Simulation summary

- Rb2PbCr2O8 in R-3m, no. 166, (01-12)-oriented surface, terminated by Rb over O and O: r2SCAN E_surf 0.3 J/m²
- orpiment (As2S3), vacancy on the arsenic sublattice (V_As), 4e site (0.38, 0.18, 0.01): r²SCAN+rVV10 with HSE06 band edges (1+/0) CTL above the VBM 1.07 eV, (1+/0) CTL below the CBM 1.66 eV, (0/1-) CTL above the VBM 1.36 eV, (0/1-) CTL below the CBM 1.36 eV, (1-/3-) CTL above the VBM 2.18 eV, (1-/3-) CTL below the CBM 0.54 eV